Computed values

- the gas-phase oxidative addition Pt(CH3)2(CO) + CH3CH2I → Pt(C2H5)(CH3)2I(CO): PW6B95-D3(BJ)//ωB97X-D3(BJ) (remark: the same calculation in ωB97M-V missed its lab check on transition metals' reaction enthalpies; the path may end in a higher isomer of the product) enthalpy of reaction at 298 K -71.7 kJ/mol
- amorphous multicomponent oxide with In, Ga and Zn cations in a mole ratio of 3:2:1, In atom (bonded to 6 O at 2.04 to 2.31 Å), quenched structure 4, no defects: r2SCAN (remark: such values missed their lab check, which had only other elements; a learned potential made the glass) ¹¹⁵In nuclear quadrupole coupling constant (C_Q) 106 MHz, EFG asymmetry parameter η 0.80
- amorphous multicomponent oxide with In, Ga and Zn cations in a mole ratio of 1:1:2, O atom (bonded to 2 In, 1 Ga and 1 Zn; 2.46 Å from the defect) at an O vacancy (charge 0; the missing O was bonded to 1 In, 1 Ga and 2 Zn; nearest metals Zn at 1.8 Å, In at 1.9 Å, Zn at 1.9 Å, Ga at 2.5 Å and Zn at 3.4 Å): r2SCAN (remark: not checked against measurements; a learned potential made the glass; with the core hole its sign may differ) initial-state O 1s core-level binding energy shift relative to the O average in the defect-free film 0.34 eV, initial-state chemical shift of the O 1s XPS binding energy from the same atom's defect-free value 0.20 eV
- Al(CH3)3Cl* + WO2Cl* → Al(CH3)2Cl* + WO2(CH3)Cl* on W(110): r2SCAN+rVV10//rev-vdW-DF2 (remark: this method puts whole depositions too far uphill; a bond is so stretched that an adsorbate may be little more than its pieces) surface reaction energy ΔE, each adsorbate in its own cell 0.33 eV
- rutile SnO2, In_Sn-In_Sn, charge 0, spin 1, about Cs symmetry, nucleus: O with 1 Sn at 2.13 Å and 2 In at 2.23 to 2.25 Å, with the most spin: DD-PBE0 on HSE06 geometries isotropic part of the ¹⁷O hyperfine tensor -24.6 MHz, ¹⁷O dipolar hyperfine coupling T (A∥ = a_iso + 2T) -66.6 MHz, ¹⁷O NQCC -14.1 MHz, Voronoi atomic spin population ρ 0.916 electrons
- sphalerite ZnSe, H_i-H_i, charge 0, D2d symmetry, local vibrational mode: the 3rd highest of 3, mainly a rattling of the whole H2 molecule: RPBE at r2SCAN's lattice harmonic mode frequency ω (64-site supercell, Brillouin zone sampled at one point) 599 cm⁻¹
- the aqueous cleavage of the Ge-Ge bond of GeH2(OH)-GeH3 (a cluster model of germanium) by HF2⁻ with NH4⁺, 3 further explicit waters, etchant at 1 mol/L, its parts already together, direct path with no adduct: ωB97M-V/SMD//B3LYP-D4 (remark: this method missed its lab check) electronic energy change on forming the reactant complex from the isolated reactants -27.3 kJ/mol, electronic energy of the first transition state relative to the separated reactants (Ge-F forms, Ge-Ge breaks and 2 H transfers) 77.4 kJ/mol, intermediate's electronic energy (after bond scission and attachment of a new group to the center) referenced to the reactants at infinite separation 68.1 kJ/mol, Eel(TS2, H transfer) − Eel(separated reactants) 75.2 kJ/mol, ΔE_elec of the product complex vs. separated reactants -53.5 kJ/mol
- 4H-SiC, F_i-Al_Si, 4H structure, defect charge -1, electron spin 1/2, hexagonal silicon lattice position, roughly C1 symmetry: HSE06 (remark: this charge is never the stable one) spin population summed over all Al atoms 0.05 electrons, spin population summed over all C atoms 0.85 electrons, spin population summed over all F atoms 0.06 electrons, spin population summed over all Si atoms 0.04 electrons